[r²SCAN + SOC] Ta2Ir2AlSb (space group I-42d): valence-band spin splitting Δv = 0.00 meV, conduction-band spin splitting = 0.00 meV, spin-splitting strength α in the conduction band = 0.05 eV Å
[r²SCAN + SOC] Mg1 P2 (space group #96): valence-band spin splitting Δv = 13 meV, conduction-band spin splitting = 0.00 meV